1. ordered SnSe$_{1.5}$Te$_{0.5}$ (space group P3m1, No. 156): rev-vdW-DF2 volume 27.4 Å³ per atom
2. PdHf (space group P4/nmm, No. 129): rev-vdW-DF2 volume 18.0 Å³ per atom
3. CoIrLaO$_{6}$ (space group P312, No. 149): GGA-PBEsol volume 12.5 Å³ per atom
4. GaYN$_{2}$ (space group P-3m1, No. 164): MN15 volume 11.7 Å³ per atom